Compound	Symmetry	System	Theory	Seebeck coefficient at 600 K and a hole concentration of 10²¹ cm⁻³ in the constant relaxation time approximation [uV/K]	m*_cond (p = 10²¹ cm⁻³, T = 600 K) [m_e]	Nv*K* at 600 K for a hole density of 10²¹ cm⁻³	Power factor S²σ at optimal hole doping at 600 K for a relaxation time of 10 fs [μW/(cm K²)]	Maximum p-type power factor along the best axis at 600 K (τ = 10 fs) [μW/(cm K²)]	p-type PF_best/PF_worst at 600 K and the optimal doping for the best axis
mercury arsenide (HgAs2)	P6_3/mmc	temperature: 600, bands: hse06, doping: 21	Boltzmann transport at a constant relaxation time (r2SCAN's bands fitted to HSE06's, with spin-orbit coupling)	40	0.44	1.8	27.9	71.9	11.7